Formula & Symmetry & Case & Functional & Remark & Result \\
\hline
AlN (aluminum nitride) & - & (Mg_Al–Sc_Al) defect complex, charge 0, spin 1/2, about Cs symmetry, nucleus: N with 3 Al at 1.90 to 1.91 Å and 1 Mg at 2.21 Å, with the most spin & DD-PBE0 on HSE06 geometries & - & isotropic hyperfine parameter A_iso of ¹⁴N 16.0 MHz; ¹⁴N dipolar HFCC A_dip (A∥ = A_iso + 2A_dip) 30.6 MHz; ¹⁴N quadrupole coupling constant e²qQ/h 5.01 MHz; spin-up minus spin-down electron count in the atom's Voronoi cell 0.641 electrons \\
Si-substituted cubic BN (F-43m) ([Si] = 1.3×10²¹ cm⁻³, 1.56% of N sites) & - & neutral impurities periodically arranged on sites of 3m symmetry, cell dimensions from r2SCAN for the undoped crystal & r2SCAN meta-GGA & not checked against measurements; another form is close in energy, and other methods may prefer it & ⟨dNN⟩ around Si 1.810 angstrom; shortest bond length around Si 1.785 angstrom; d_max(Si–NN) 1.885 angstrom; off-centre displacement of silicon 0.05 angstrom; net magnetisation per impurity atom 1 μB; mean radius R1 of the replaced atom's first coordination shell in the dopant-free host 1.563 angstrom \\
InAlP2 & P-4m2 & Sn on P's site & r2SCAN meta-GGA & - & nearest-neighbour distance dNN of Sn (neighbour: Al), charge -1 2.55 angstrom; Δr(Sn) from the lattice site, q = -1 0.06 angstrom \\
Si & - & (Zn_Si–Crᵢ) defect complex, charge 0, spin 2, about Cs symmetry, nucleus: Si with 3 Si at 2.34 to 2.38 Å, 1 Zn at 2.43 Å and 1 Cr at 2.70 Å, 2.7 Å from the atom with the most spin & DD-PBE0 on HSE06 geometries & - & spin-up minus spin-down electron count in the atom's Voronoi cell 0.068 electrons \\
CH₃* on C₆H₆-precovered Mo(321), 1.2 C₆H₆ nm⁻² & - & periodic surface cell of 1.67 square nanometres & r2SCAN+rVV10//rev-vdW-DF2 & the same calculation in rev-vdW-DF2 missed its lab check on clean surfaces; the clean surface's cell may differ in width & weakening of adsorption relative to the clean surface (positive if weaker) 0.06 eV \\
amorphous In-Ga-Zn oxide (In:Ga:Zn = 3:1:1) & - & O atom (bonded to 1 In, 1 Ga and 1 Zn at 1.89 to 2.01 Å), defect-free, quenched sample 5 & LAK on r2SCAN geometries & such values missed their lab check; a learned potential made the glass & nuclear quadrupole coupling constant C_Q of ¹⁷O -4.84 MHz \\
baddeleyite (ZrO₂) & - & (Nb_Zr–Y_Zr) defect complex, charge -1, spin 1/2, about C1 symmetry, nucleus: O with 1 Nb at 2.01 Å, 1 Zr at 2.02 Å and 1 Y at 2.19 Å, 2.01 Å from the atom with the most spin & r2SCAN on HSE06 geometries & in a test radical the isotropic part was over 25% off the all-electron value & ¹⁷O isotropic hyperfine coupling constant 1.14 MHz; ¹⁷O anisotropic hfi parameter (A∥ − a)/2 -1.80 MHz \\
thermal ALD of RuAl on Al/Ru-terminated RuAl(110) from Ru(EtCp)2, then AlH(CH3)2 & - & doses: 10 Pa for 2 s then 100 Pa for 10 s, with 5 s purges & a mean-field microkinetic model on r2SCAN+rVV10//rev-vdW-DF2 (worse than guessing on published processes) & this model missed its lab check; the model has no sink for the precursor's carbon, so any that stays limits growth; the slab's lower magnetic state isn't used; no growth of RuAl, with solid C favoured; that may be false, as this functional puts deposition too far uphill & net GPC (Al, 400 °C) 0.00 atoms/nm²; net GPC (Ru, 400 °C) 0.00 atoms/nm² \\
a 6-atom Sb cluster on Rh(111) & - & lowest form found, unreacted with the surface & r2SCAN+rVV10 & this method missed its lab check; a larger cell may hold a lower, longer shape; the program warned about an electronic state; the slab's magnetism may be an artefact & binding energy per atom relative to isolated adatoms (positive = bound) -0.13 eV; dissociation energy for loss of one atom as an isolated adatom -0.48 eV; cluster binding energy per atom with respect to atoms in vacuum (> 0 if bound) 4.64 eV; E_frag (4 + 2 atoms, fragments adsorbed) -0.60 eV; E_frag (3 + 3 atoms, fragments adsorbed) -0.69 eV \\
Si vacancy near the interface of a HfO₂/SiO₂ stack on Si(110) & - & 0.6 Å into the Si from interface 4, the lower (110) face of Si against SiO2, at a site bonded to 1 O + 3 Si & HSE06 hybrid DFT & one site in one model & net spin moment, q = -1 1 μB; d_min(O-Si) across the vacancy, q = -1 1.70 angstrom; largest Hirshfeld-projected spin on any one atom, an Si atom, charge state -1 0.46 μB \\
Ti-doped polar orthorhombic Hf₀.₅Zr₀.₅O₂ (Pca2₁) with Ti on 12.5% of cation sites & - & epitaxial constraint: polar phase (001), biaxial strain +2%, orientation of lowest energy for this phase, 1 SQS, Hf₁₄Zr₁₄Ti₄O₆₄ & DFT-LDA & not checked against measurements & shortest edge length of the pseudo-cubic unit cell 4.902 angstrom; intermediate pseudocubic lattice constant 5.052 angstrom; largest pseudocubic lattice parameter 5.275 angstrom \\
a-In-Zn-O (cation ratio In:Zn = 5:1) & - & O atom (bonded to 4 In; 2.50 Å from the defect) at an O vacancy with one H 2.8 Å away (charge -1; as H on metal; the missing O was bonded to 3 In; the metals nearest to the vacant site are In at 1.5 Å, In at 1.9 Å, In at 2.3 Å, In at 2.8 Å and In at 3.4 Å) & r2SCAN meta-GGA & not checked against measurements; a learned potential made the glass; metals trap two of the electrons, and in HSE06 such forms are almost never as stable as charge +1; without the cell's charged background, about 0.2 eV higher per unit of positive charge; with the core hole its sign may differ & ΔEB(O 1s, initial state) with respect to the pristine-film O average -0.21 eV; change in the atom's initial-state O 1s binding energy on introducing the defect -0.29 eV \\
H₂O* → OH* + H* on Ir(211) at an hfac precoverage of 1.6 nm⁻² & - & 1.82 nm² cell, hfac: hexafluoroacetylacetonate & RPBE//rev-vdW-DF2 & - & Ea from the adsorbed reactant 0.74 eV; transition-state energy relative to the separately adsorbed products 1.25 eV \\
a-Ga-Zn-O (cation ratio Ga:Zn = 1:5) & - & O atom (bonded to 3 Ga at 1.83 to 1.90 Å), defect-free quenched configuration #5 & LAK on r2SCAN geometries & such values missed their lab check; a learned potential made the glass & nuclear quadrupole coupling constant C_Q of ¹⁷O 5.24 MHz \\
[Zn(H₂O)₆]²⁺ + C₆H₁₈N₄ = [Zn(C₆H₁₈N₄)(H₂O)₂]²⁺ + 4 H₂O (aqueous) & - & ligand, in any protonation state: triethylenetetramine & ωB97M-V/SMD//B3LYP-D4 with no outer waters & this method missed its lab check; the method's mean absolute error on like measurements is 9.3 log units & base-10 logarithm of the binding constant K at 25 °C 24.7; standard Gibbs free energy of reaction at 25 °C -140.9 kJ/mol \\
short-circuited Mo(110)/Hf₀.₅Zr₀.₅O₂(001)/Mo(110) capacitor with a polar Pca2_1 film & - & t = 8 cation planes, ordered alloy, bcc Mo lattice-matched to the film by strain, abrupt single-domain model, P counted from cubic fluorite and pointing bottom to top, interstitial O between planes 3 and 4 (cation planes, from the bottom), one per 79 Å² of interface, uncharged cell & PBEsol with a finer k-mesh on r2SCAN+rVV10 geometries & not checked against measurements & uncorrected E_form of the added O (reference O₂, 0 K) 1.29 eV \\
amorphous Ga-Zn oxide (Ga:Zn = 2:1) & - & O atom (neighbours Ga at 1.84 Å (which has 4 O), Ga at 1.84 Å (4 O), Zn at 2.05 Å (4 O); 2.13 Å from the defect) at an O vacancy (charge +2; the missing O was bonded to 1 Ga and 2 Zn; nearest metals Ga at 1.9 Å, Zn at 2.9 Å, Ga at 2.9 Å, Zn at 3.0 Å and Zn at 3.1 Å) & r2SCAN with half a core hole & such values missed their lab check; a learned potential made the glass & O K-edge NEXAFS onset shift referenced to the same atom without the defect -0.56 eV; centre-of-gravity shift of the O K-edge absorption spectrum with respect to the same atom in the defect-free cell -0.02 eV \\
cubic In₂O₃ & - & (Zr_In–Oᵢ) defect complex, charge 0, spin 1/2, on the In site with 6 O at a mean 2.19 Å, about C1 symmetry, nucleus: In with 6 O at 2.10 to 2.23 Å, 2.1 Å from the atom with the most spin & PBEsol on HSE06 geometries & this charge is never the stable one; the isotropic part lacks core polarization & isotropic hyperfine coupling constant a_iso for ¹¹⁵In -49.6 MHz; ¹¹⁵In anisotropic HF coupling A_aniso (A∥ = A_iso + 2A_aniso) -0.83 MHz \\
saddle point for the gas-phase Nb(OH)₂Cl₃ + H₂O → Nb(OH)₃Cl₂ + HCl protonolysis reaction & - & via the spin-singlet route & ωB97X-D3(BJ) & - & H···Cl separation in the nascent bond 1.40 angstrom; Mayer bond order between the bond-forming H and Cl atoms 0.70 \\
the second transition state in the aqueous cleavage of the Si-O bond of Si(OH)3-OB(OH)2 (a cluster model of borosilicate glass) by HO2⁻ (keeping its O-O bond) & - & 3 further explicit waters, etchant at 1 mol/L, associative path; at this point: Si-O breaks and H transfer & ωB97M-V/SMD//B3LYP-D4 & - & Wiberg bond index of the Si–O bond to the leaving group 0.14; IAO charge on the central Si atom 1.91 e; q_IAO(leaving O) -0.89 e \\
P-4m2 GaAlAs₂ doped with 1.4×10²¹ cm⁻³ Be (12.5% of the Ga sites) & - & ordered alloy supercell, periodic charge-neutral doping, pristine r2SCAN lattice constants, SOC not included & r2SCAN meta-GGA & not checked against measurements & hole Fermi energy (Ev − EF) with the acceptors replaced by host atoms and their holes compensated by jellium 0.285 eV \\
amorphous In-Ga-Zn oxide (In:Ga:Zn = 3:1:2) & - & Zn atom (bonded to 4 O; 3.71 Å from the defect) at an O vacancy with one H 4.0 Å away (charge -1; as H on metal; the missing O was bonded to 2 In and 2 Zn; the metals nearest to the vacant site are In at 1.3 Å, In at 1.7 Å, In at 2.8 Å, Zn at 3.8 Å and Ga at 3.8 Å) & r2SCAN meta-GGA & not checked against measurements; a learned potential made the glass; metals trap two of the electrons, and in HSE06 such forms are almost never as stable as charge +1; without the cell's charged background, about 0.2 eV higher per unit of positive charge; with the core hole its sign may differ & ΔEB(Zn 1s, initial state) with respect to the pristine-film Zn average 0.23 eV; change in the atom's initial-state Zn 1s binding energy on introducing the defect 0.19 eV \\
a-Ga-Zn-O (cation ratio Ga:Zn = 1:1) & - & O atom (bonded to 2 Ga and 2 Zn; 2.88 Å from the defect) at an O vacancy (charge 0; the missing O was bonded to 2 Ga and 1 Zn; nearest metals Ga at 1.5 Å, Ga at 1.7 Å, Zn at 2.5 Å, Ga at 3.5 Å and Ga at 3.8 Å) & HSE06 on r2SCAN geometries & such values missed their lab check; a learned potential made the glass & nuclear quadrupole coupling constant C_Q of ¹⁷O 2.77 MHz \\
first intermediate in the aqueous cleavage of the Si-O bond of SiF-O at a corner of the prism Si6O9, on the edge between its two triangles, whose other corners bear H (a cluster model of SiO2) by HF & - & 3 further explicit waters, etchant at 1 mol/L, associative path; at this point: adduct & B3LYP-D4/C-PCM & - & Si–O distance to the leaving group 1.666 angstrom \\